First-principles data

When the reaction NH3* + Cl* → NH2* + HCl* on Si-terminated hexagonal MoSi2(10-11) is calculated with optB88-vdW//rev-vdW-DF2 (remark: the same calculation in rev-vdW-DF2 missed its lab check; the barrier may be too low, as DFT didn't follow the whole path), the E<sub>a</sub> relative to separately adsorbed reactants is 1.40 eV.
When the reaction WF6 → WF5* + F* (dissociative adsorption) on Mo(110) clean surface (cell cross-section 1.12 nm² parallel to the surface) is calculated with r2SCAN+rVV10 (remark: this method missed its lab check on barriers; a barrierless path may exist; a higher saddle may lie on the way; other bonds change too; the saddle covers only a later part of the step), the E<sub>a</sub> (relative to the path's starting point) is 0.01 eV, the saddle-point energy relative to the separated reactants is -2.83 eV and the barrier for the reverse reaction is 1.21 eV.
We ran PBEsol on the band of the bend of SiH bonded to three Si (4 modes per cell) at the reacting site after the step Cl* + H* → HCl(g) (with one atom from each of two neighbouring top atoms that aren't dimerised (SiH-Cl and SiH-H); each site atom also has an outer H) on otherwise H-covered Si(001)-2×1 (2.4 nm² cell) (remark: not checked against measurements; the product may have lower forms; rough, from few k-points) and found that its absolute IR intensity A per cell (E ∥ surface, both directions summed) is 1200 km/mol.
We ran ωB97M-V//ωB97X-D3(BJ) on the gas-phase dissociation Zr(CH2SiMe3)Cl3 → ZrCl3 + CH2SiMe3 (remark: not checked against measurements) and found that its D_0 is 3.17 eV.
We ran optB88-vdW//r2SCAN+rVV10 on the reaction NMe3 → C3H9N* (in which the surface's N-Si bond parts; NMe3 = trimethylamine) on amorphous Si3N4 with 4.3 NH2 and 4.3 NH per nm² (1.16 nm² cell) (remark: not checked against measurements; its edge-sharing tetrahedra may be unusually reactive; one patch of a glass that a learned potential made; other bonds change too; the slab has a lower form) and found that its reaction energy to the adsorbed products, relative to the separated reactants is -0.59 eV.
When the reaction Rh(MeCp)(chd)* → Rh(MeCp)* + chd* on Rh(111) (chd: 1,3-cyclohexadiene) is calculated with r2SCAN+rVV10//rev-vdW-DF2 (remark: the same calculation in rev-vdW-DF2 missed its lab check; the energy of spin polarization is rev-vdW-DF2's; the saddle is mainly another motion than the bond's breaking; the slab's lower magnetic state isn't used), the activation energy from the adsorbed reactant is 1.06 eV and the TS energy vs. gas-phase reactant is -0.67 eV.
When a Ga atom (bonded to 5 O; 2.51 Å from the defect) at interstitial H (charge -1; as a hydroxyl; nearest metals Ga at 2.5 Å, Ga at 2.5 Å, Zn at 2.6 Å, Zn at 3.0 Å and In at 3.3 Å) in glassy InGaZnO<sub>4</sub> is calculated with r2SCAN (remark: not checked against measurements; a learned potential made the glass; it may ionize in a larger cell; metals trap two of the electrons, and in HSE06 such forms are almost never as stable as charge +1; includes a lasting rearrangement of the glass; without the cell's charged background, about 0.2 eV higher per unit of positive charge; with the core hole its sign may differ), the initial-state Ga 1s binding energy relative to the average for gallium in the defect-free film is -0.13 eV and the Ga 1s binding energy shift in the initial-state approximation, relative to the same atom without the defect is -0.05 eV.
When the initial uptake of bis(2,4-dimethylpentadienyl)ruthenium after the inhibitor acetylacetone (enol) (100 Pa; a full layer wherever it stays) on bare Ru(0001) against SiOCH (modelled by methylated amorphous SiO<sub>2</sub> with 2.8 Si-CH<sub>3</sub> and 1.4 OH per nm²) (P<sub>prec</sub> = 10 Pa) is calculated with transition-state theory on optB88-vdW//r2SCAN+rVV10 (no better than guessing on published processes) (remark: r2SCAN+rVV10 missed its lab check on sticking probabilities; first steps on ideal surfaces, not a film's selectivity; one patch of a glass that a learned potential made; the slab may have a lower form; this approach missed its lab check on selectivity; uptake on Ru(0001) may be too high; uptake on SiOCH may be too low), the log10 of the ratio of the uptake rate on Ru(0001) to that on SiOCH at 150 °C is 0.9, the log10 of the ratio of the uptake rate on Ru(0001) to that on SiOCH at 250 °C is 0.2 and the log10 of the ratio of the uptake rate on Ru(0001) to that on SiOCH at 350 °C is -0.1.